{"formula": "Y2NAs", "sg": "P3m1", "xc": "PBEsol", "calculated band gap [eV]": 1.10}
{"formula": "TaFeO4", "sg": "F222", "xc": "PBEsol", "largest spin moment on one atom [μB]": 3.691, "experimental value": "TaFeO4 (P42/mnm): ordered moment = 2.96 μB (for Fe, 77 K)"}